Calculated properties

When a Zn atom (bonded to 4 O; 3.92 Å from the defect) at interstitial H (charge +1; as a hydroxyl; nearest metals Zn at 2.3 Å, Zn at 2.3 Å, Zn at 2.5 Å, Zn at 2.6 Å and Zn at 2.6 Å) in amorphous ternary oxide containing gallium and zinc in a mole ratio of 1 to 5 is calculated with r2SCAN meta-GGA (remark: such values missed their lab check; a learned potential made the glass), the ⁶⁷Zn NMR quadrupolar coupling parameter C_Q is 26.3 MHz and the electric field gradient asymmetry parameter is 0.76.
We ran PBEsol on r2SCAN geometries on the recoil ejection of AlF from the surface of amorphous Al2O3 with fluorine, reconstructed (kick along the outward normal to the group AlF as a whole, which has 3 Al-O bonds to the surface and whose Al lies 1.40 Å below the highest atom, 1.11 nm² cell at 0 K) (remark: not checked against measurements; a learned potential made the glass) and found that its E_removal (neutral AlF to infinite separation, unrelaxed) is 10.53 eV.
When a Zr atom (in C7H12NOZr; bonded to O, N and 5 C, and to 2 O of the surface) of the adsorbed product of the step O-Zr(C5H5)(NMe2)2* + H2O → O-Zr(C5H5)(NMe2)(OH)* + HNMe2 (earlier: ZrCp(NMe2)3 binds at O-H and loses NMe2 as HNMe2) on a-InGaZnO4 (6.9 OH/nm²) (coverage 0.86 per nm²) is calculated with HSE06 ΔSCF on r2SCAN+rVV10 geometries (remark: its lab check passed, but had no case like this; one small patch, and a learned potential made the glass; the surface is metastable, as it has a lower form; its calibration, in a metal, may not carry over; the product may have lower forms; less sure for a transition metal in a compound), the Zr 3d5/2 BE (vs. E_vac of the adsorbate-free surface, one-point calibration to experiment) is 185.97 eV.
We ran binary-encounter-Bethe (BEB) theory on G0W0 levels//ωB97X-D3(BJ) on gaseous InMe3(NHMe2) (name: (dimethylamine)trimethylindium) (remark: this method missed its lab check) and found that its peak total electron-impact ionisation cross-section is 23.9 Å².
We ran optB88-vdW on rev-vdW-DF2 geometries on an ordered monolayer of the carboxylic acid C11H5F17O2 (R-COOH → RCOO* + ½ H2, R = 1H,1H,2H,2H-perfluorodecyl) on bare θ-TaN(0001), ending in Ta (3.36 molecules per nm², 1 per cell) (remark: not checked against measurements; the uncoated surface has a lower, rebuilt form; a carboxylate has bent over, and binds through its carbon too) and found that its energy of reaction per attached molecule starting from the unfunctionalised substrate and the gas (negative if downhill) is -4.65 eV.
We ran HSE06 hybrid DFT on a pair made of substitutional calcium on the yttrium site and substitutional zirconium on the yttrium site (CaY–ZrY) in cubic Y2O3 (charge +1, spin 1/2, on the Y site with 6 O at a mean 2.28 Å and the Y site with 6 O at a mean 2.28 Å, about C1 symmetry, nucleus: Zr with 6 O at 2.07 to 2.22 Å, part of the defect, 5.59 Å from the atom with the most spin) (remark: the isotropic part lacks core polarization) and found that its anisotropic component (A∥ − A_iso)/2 of the ⁹¹Zr hyperfine tensor is -0.03 MHz.
When TiI4(g) + 4/3 NH3(g) -> TiN(s) + 1/6 N2(g) + 4 HI(g) is calculated with RPBE//rev-vdW-DF2 (remark: this method missed its lab check, putting depositions too far uphill), the ZPE-uncorrected reaction energy (electronic energies only) is 2.41 eV, the Δ_rG at 200 °C, p_i = 1 bar for every gas is 0.89 eV, the Δ_rG at 300 °C, p_i = 1 bar for every gas is 0.68 eV and the Δ_rG at 400 °C, p_i = 1 bar for every gas is 0.47 eV.
When a surface Ta atom (bonded to H and 10 Ta; level with the adsorbate-free surface's top heavy atom; one of 4 alike) beside reacted H2S (split into S (on Ta) and 2 × H (on Ta)) on clean (110) surface of tantalum (coverage 0.81 per nm²) is calculated with PBEsol ΔSCF on r2SCAN+rVV10 geometries (remark: other products may be lower), the BE(Ta 4f7/2) relative to the Fermi edge with single-line experimental calibration is 21.90 eV and the E_B(Ta 4f7/2) − E_B(substrate Ta 4f7/2) is 0.34 eV.
We ran rev-vdW-DF2 on Al(N(CH3)2) adsorbed on Al-terminated D023-ZrAl3(110) (remark: this method missed its lab check) and found that its formation energy (reference phases: Al(s), CH4(g), NH3(g), H2(g)) is 0.86 eV.
We ran r2SCAN meta-GGA on an O atom (bonded to 1 In and 2 Ga; 2.84 Å from the defect) at interstitial H (charge -1; as H on metal; nearest metals Ga at 1.6 Å, Zn at 2.2 Å, Zn at 2.6 Å, Ga at 3.1 Å and Ga at 3.2 Å) in a-InGaZnO (In:Ga:Zn = 1:2:1) (remark: such values missed their lab check; a learned potential made the glass; usually not the lowest form at this charge; includes a lasting rearrangement of the glass) and found that its NQCC C_Q for ¹⁷O is 5.07 MHz and its electric field gradient asymmetry parameter is 0.65.
When the recoil ejection of SiF from the surface of α-quartz SiO2(0001), initially bare and closed by siloxane bridges, with 0.7 HF per nm² added (kick along the outward normal to the group SiF as a whole, which has 3 Si-O bonds to the surface and whose Si lies 1.52 Å below the highest atom, 1.44 nm² cell at 0 K, one trajectory after a recoil of 23.94 eV) is calculated with r2SCAN molecular dynamics, the kinetic energy of SiF along the surface normal at t = 58.77 fs is 4.28 eV, the kinetic energy of SiF along the surface normal at t = 71.03 fs is 3.84 eV and the kinetic energy of SiF along the surface normal at t = 84.41 fs is 3.60 eV.
When Si on B's site next to interstitial H in h-BN (space group P63/mmc) (at the measured lattice, charge 0, atom: N with 3 B at 1.45 to 1.46 Å, 2.9 Å from the defect) is calculated with r2SCAN ΔSCF (remark: such values missed their lab check), the ΔE_B(N 1s) relative to the perfect crystal is 0.12 eV, the initial-state contribution to the N 1s core-level shift relative to the perfect crystal is 0.18 eV and the ΔE_B(N 1s) due to final-state effects (vs. the pristine host) is -0.06 eV.
We ran r2SCAN-D4/SMD//B3LYP-D4 on aqueous Si-N acid hydrolysis of Si(NH2)3-NH2 (SiN cluster model) with H3O⁺ (2 further explicit waters, etchant at 1 mol/L, associative path) (remark: this method missed its lab check) and found that its relative Gibbs energy of the post-reaction complex (25 °C, separated reactants as zero) is -159.6 kJ mol⁻¹.
We ran r2SCAN meta-GGA on an interstitial H atom in amorphous InGaSnZnO of composition In:Ga:Sn:Zn = 2:1:1:2 (charge -1, with H bonded to In at 1.88 Å, In at 1.88 Å, and 2.61 Å from the nearest O) (remark: a learned potential made the glass; this method's wavenumbers just missed their lab check) and found that its wavenumber of the stiffest harmonic H mode is 1549 1/cm.
We ran rev-vdW-DF2 on CH2 on N(CH3)2/Mo(110) at a precoverage of 4.5 N(CH3)2/nm² (1.12 nm² cell) (remark: the layer rearranges into a higher form than its reference, and a lower one may exist) and found that its Bader charge on the adsorbate (net) is -0.84 e, its work function shift upon adsorption is 0.00 eV and its largest harmonic frequency of the adsorbed species is 2987 1/cm.
We ran binary-encounter-Bethe (BEB) theory on G0W0 levels//ωB97X-D3(BJ) on gaseous SbCl2I (name: dichloroiodoantimony) (remark: not checked against measurements) and found that its E(σ_max) for electron-impact ionization is 59 eV.
When a pair made of substitutional carbon on the nitrogen site and substitutional silicon on the aluminum site (CN–SiAl) in wurtzite AlN (charge +1, spin 1/2, about Cs symmetry, nucleus: Al with 4 N at 1.88 to 1.93 Å, 4.81 Å from the atom with the most spin) is calculated with HSE06 hybrid DFT (remark: the isotropic part lacks core polarization), the principal ²⁷Al hyperfine coupling of smallest magnitude is 1.70 MHz, the intermediate-magnitude principal component of A(²⁷Al) is 1.85 MHz and the principal ²⁷Al hyperfine coupling of largest magnitude is 6.42 MHz.
We ran rev-vdW-DF2 on the reaction Ni(iPr-amd)2* → Ni(CH3CH(CH2)NC(CH3)NCH(CH3)CH3)(iPr-amd)* + H* on Al/Ni-terminated NiAl(110) precovered with 12.2 Al per nm² (1.64 nm² cell, iPr-amd: N,N'-diisopropylacetamidinate) (remark: the surface itself rearranges) and found that its zero-point energy correction to the forward activation energy is -0.20 eV.
We ran PBE0-D3(BJ)/SMD//B3LYP-D4 on the conversion of Sc(OH)2(NHScF(OH)(H2O))(H2O) into Sc(OH)2(NH2)(H2O) and ScF2(OH)(H2O) by reaction with HF in water (undissociated molecules at 1 mol/L in pure water, no explicit solvent) (remark: checked against only a few measurements; the continuum hydrates HF too weakly) and found that its reaction Gibbs energy Δ_rG at 25 °C is -109.8 kJ mol⁻¹.
When a pair made of substitutional aluminum on the silicon site and hydrogen in an interstitial position (Al_{Si}–H_{i}) in ZrSiO4 (space group I41/amd) (charge +1, spin 1/2, about C1 symmetry, nucleus: O with 1 Al at 1.81 Å and 2 Zr at 2.23 to 2.34 Å, with the most spin) is calculated with HSE06 hybrid DFT, the p-projected spin magnetization within the atom's PAW sphere is 0.671 electrons.
When a suspended 1 nm diameter [100]-oriented nanowire of Ni (space group Fm-3m) (26 atoms per repeat) is calculated with DFT (PBEsol), the mean bond-length relaxation (d_relaxed − d_ideal)/d_ideal from the ideal cut is -1.5 % and the maximum wire width measured from nucleus to nucleus is 9.0 Å.
We ran r2SCAN-D4//ωB97X-D3(BJ) on the reactant complex of the gas-phase oxidative addition Ru(CH3)Cp(CO) + Cl2 → Ru(CH3)CpCl2(CO) (singlet) (remark: not checked against measurements) and found that its H_rel (298 K, separated reactants as zero) is -118.8 kJ mol⁻¹.
When an O atom (of a hydroxyl; neighbours Ga at 1.89 Å (which has 4 O), Zn at 2.01 Å (4 O), Zn at 2.25 Å (4 O); H at 1.011 Å; 1.01 Å from the defect) at interstitial H (charge +1; as a hydroxyl; nearest metals Ga at 2.3 Å, Zn at 2.4 Å, Zn at 2.5 Å, Ga at 2.7 Å and Ga at 2.8 Å) in amorphous ternary oxide containing gallium and zinc in a mole ratio of 1 to 1 is calculated with r2SCAN with a full core hole (remark: such values missed their lab check; a learned potential made the glass), the E_onset(with defect) − E_onset(without defect) for the same atom's O K-edge absorption is 1.73 eV and the shift in the center of gravity of the O K-edge absorption relative to the same atom without the defect is 1.01 eV.
We ran PBE0-D3(BJ)//ωB97X-D3(BJ) on the gas-phase ligand exchange MoO2(acac)2 + Al(CH3)3 → MoO2(acac)(CH3) + Al(acac)(CH3)2 (acac: acetylacetonate) (remark: not checked against measurements) and found that its Δ‡H at 298 K (singlet PES, referenced to separated reactants) is -18.7 kJ mol⁻¹.
We ran HSE06+rVV10 on r2SCAN+rVV10 geometries on Pb (single atom) / free-standing pristine 1L 1H-MoSe2 (where it lands, in a periodic sheet of 81 atoms) and found that its E_HOMO vs. vacuum level on the side with the atom is -4.60 eV and its LUMO energy relative to the vacuum level on the atom's side is -3.73 eV.
When the fcc Cu Σ5(310)[001] symmetric tilt grain boundary with substitutional Co (one Co atom per 0.20 nm² of boundary, pulled along its normal at 0 K with the lateral lattice held, 40-site bicrystal 3.6 Å across at its narrowest with boundaries 12 Å apart, strain counted from the clean bicrystal's length, tension positive) is calculated with DFT (PBEsol), the tensile stress at 0% strain is 1.6 GPa, the tensile stress at 3% strain is 6.9 GPa, the tensile stress at 6% strain is 11.2 GPa, the tensile stress at 9% strain is 14.6 GPa, the tensile stress at 12% strain is 16.6 GPa and the tensile stress at 15% strain is 18.7 GPa.
We ran PBEsol ΔSCF on r2SCAN+rVV10 geometries on a C atom (bonded to 3 H and Si; C-Si 1.84 Å; one of 2 alike) of intact adsorbed SiMe3(NMe2) on bare β-Si3N4(10-10) (coverage 0.76 per nm²) (remark: not checked against measurements; a bond of the surface opens) and found that its binding-energy offset of the C 1s XPS peak from that of C bonded to 3 H and one Si in gas-phase N-(trimethylsilyl)dimethylamine is 0.24 eV.
We ran HSE06 on r2SCAN+rVV10 geometries on Be+Zr co-substituted AlN in the zinc blende structure (cation site fractions: Be 8.33%, Zr 8.33%) (stress-free, one quasi-random Al40Be4Zr4N48 cell) (remark: not checked against measurements) and found that its E_VBM − E_VBM(wurtzite), aligned at the anions is -0.06 eV and its E_CBM − E_CBM(wurtzite), aligned at the anions is -0.26 eV.
We ran B2GP-PLYP-D3(BJ)//ωB97X-D3(BJ) on the gas-phase dissociative ionization e⁻ + Nb(O)HEt2 → Nb(O)Et2⁺ + H + 2 e⁻ (remark: not checked against measurements) and found that its E_th (thermochemical, 0 K) is 9.34 eV.
We ran harmonic transition-state theory on r2SCAN+rVV10//rev-vdW-DF2 on Al(CH3)* → Al* + CH3* on Pt(111) (remark: the same calculation in rev-vdW-DF2 missed its lab check on barriers; a much lower path may exist) and found that its log10(k_1/s⁻¹), forward step, T = 200 °C is -0.1, its log10(k_1/s⁻¹), forward step, T = 300 °C is 2.0, its log10(k_1/s⁻¹), forward step, T = 400 °C is 3.4 and its common logarithm of the rate constant of the back reaction in s⁻¹ per site, at 300 °C and unit coverages is 7.4.
When the gas-phase dissociative ionization e⁻ + As(NMe2)2 → As(NMe2) + NMe2⁺ (rearranged) + 2 e⁻ is calculated with PBE0-D3(BJ)//ωB97X-D3(BJ) (remark: not checked against measurements; a ground state's spin is unsure), the E_th (thermochemical, 0 K) is 8.15 eV.
We ran r2SCAN on HSE06 geometries on Cu on Ge's site in rutile GeO2 (space group P42/mnm) (charge 0, spin 3/2, about Cs symmetry, nucleus: O with 2 Ge at 1.82 to 1.87 Å and 1 Cu at 1.94 Å, 1.94 Å from the atom with the most spin) and found that its ¹⁷O quadrupole coupling constant is 7.69 MHz and its N↑ − N↓ in the atom's Voronoi cell is 0.153 electrons.